Computed values

When the etch step *GaF + HF(g) → *GaF-F + H (on 1 As) (HF splitting its H-F bond; once the site has reacted with 1 HF) on bare (110)-oriented GaAs substrate (1.35 nm² slab model) is calculated with r2SCAN+rVV10 (remark: other bonds change too; the product isn't quite the equation's), the zero-point energy correction to the reaction energy relative to the separated reactants is -0.01 eV.

We ran PBEsol ΔSCF on HSE06 geometries on an O atom (bonded to 4 Hf at 2.08 to 2.20 Å; 2.7 Å from the defect's centre; 5.2 Å into the monoclinic HfO2 from the interface) at an O vacancy (charge -2; 5.9 Å into the monoclinic HfO2 from the interface) in a stack of monoclinic-phase (001) HfO2 on top of a-SiO2 (remark: atoms' shifts narrowly missed their lab check; one small model of the interface) and found that its O 1s BE shift vs. the mean BE inside defect-free m-HfO2 is -0.16 eV, its initial-state term of ΔEB(O 1s) relative to the mean EB inside defect-free monoclinic HfO2 is -0.02 eV and its screening part of the O 1s XPS chemical shift, measured from the mean line position within the monoclinic HfO2 with the defect absent is -0.14 eV.

When an unsupported 1.84-nm-thick nanosheet with (10-10) faces, made of Al3Cu2 (space group P-3m1) (16-layer slab, Al-terminated on both sides) is calculated with RPBE on rescaled r2SCAN geometries (remark: not checked against measurements), the E − E_bulk per atom (0 K, μ of excess atoms set to that of metallic Al) is 0.114 eV atom⁻¹ and the nominal-area surface energy γ (0 K, excess atoms at the chemical potential of bulk Al metal) is 1.11 J m-2.

When Zr on the Y site in cubic Y2O3 (space group Ia-3) (charge 0, spin 1/2, on the Y site with 6 O at a mean 2.28 Å, about C3 symmetry, nucleus: O with 1 Zr at 2.25 Å and 3 Y at 2.29 to 2.33 Å, 2.25 Å from the atom with the most spin, mean of 3 alike) is calculated with r2SCAN on HSE06 geometries, the CQ(¹⁷O) is -1.10 MHz and the Voronoi atomic spin population ρ is 0.016 electrons.

We ran HSE on the Cr interstitial in γ-InSe (remark: a lower state may be missing; a further charge may be stable; this method missed its lab check) and found that its maximum stable charge state, q_max is 2 e and its lowest stable charge state is 0.00 e.

When an unsupported (111) nanosheet comprising 6 cationic layers of orthorhombic Pca21-ZrO2 (polar axis c, with 1 × (OH⁻ added on the positive face and H⁺ added on the negative face), doped with 1 Al for Zr and 1 interstitial H per 46 Å² cell, dopants in the outermost cation layer at the polarization's positive face) is calculated with r2SCAN on r2SCAN+rVV10 geometries (remark: the same calculation in r2SCAN+rVV10 missed its lab check), the solute segregation energy E_segr from the film's mid-thickness (negative for favourable segregation) is -1.201 eV per Al.

When the half-reaction [GeF3(OH)2]⁻(aq) + 2 H⁺(aq) + 2 e⁻ → [GeF3]⁻(aq) + 2 H2O is calculated with r2SCAN-D4/SMD//B3LYP-D4 with no outer waters (remark: the same calculation in ωB97M-V/SMD missed its lab check; the method's mean absolute error on like measurements is 0.26 V), the standard reduction potential E° versus the standard hydrogen electrode is -0.20 V.

We ran binary-encounter-Bethe (BEB) theory on G0W0 levels//ωB97X-D3(BJ) on gaseous GaCl3(NMe3) (name: trichloro(trimethylamine)gallium) (remark: this method missed its lab check) and found that its σ_max (total electron-impact ionization) is 23.5 Å².